Crystal; Space group; System; Functional; Result
Na2AcYS4; #10; P = 6 GPa; r2SCAN+SOC; calculated direct gap Eg,dir 2.570 eV
ScRhGe; P-62m; on the lattice of ScCuGe; DFT-HSE06; DOS near EF (about ±0.2 eV) 0.272 states/eV per atom